DFT results

| compound | space group | system | theory | remark | tensile σ_ideal (estimated at r2SCAN ε_peak) [GPa] |
|---|---|---|---|---|---|
| HfO₂ | P2₁/c, No. 14 | baddeleyite structure, axes a < b < c, β = 100°, in tension along [10-1], other stresses relaxed | HSE06 on r2SCAN geometries | the same calculation in r2SCAN missed its lab check; the functionals may not fail in the same way | 17.3 |